Computed values

Si: the Si(001) surface with 1 Al and 3 H added, structure d2c855 / PBEsol / energy relative to the initial configuration: -1.34 eV